DFT results

At the ωB97M-V//r2SCAN+rVV10 level, the reaction O-H* + Si2Cl6 → O-Si(SiCl3)Cl2* + HCl (first ligand exchange; SiCl3 = trichlorosilyl) on SiO2(0001) α-quartz surface bearing 9.7 geminal silanols/nm² (1.44 nm² slab cell) (remark: not checked against measurements) shows an E_ads before reaction (negative = bound) of -0.59 eV, an E_rxn (separated products vs. separated reactants) of -0.30 eV, a best-site reaction energy including product desorption, from separated reactants to separated products (best of the sites found) of -0.45 eV, a reaction energy from separated reactants to adsorbed products, before desorption of -0.60 eV and a desorption energy of the gaseous product of 0.30 eV.

According to ωB97M-V//r2SCAN+rVV10, the reaction Ge-H* + SiH2Cl2 → Ge-SiH2Cl* + HCl (ligand exchange on a hydrogen-ended surface) on H-terminated Ge(100)-(2×1) with one H per dimer atom (1.28 nm² slab cell) (remark: not checked against measurements) has an E_ads before reaction (negative = bound) of -0.37 eV, an E_rxn (separated products vs. separated reactants) of 0.51 eV, a reaction energy from separated reactants to adsorbed products, before desorption of 0.24 eV and a desorption energy of the gaseous product of 0.27 eV.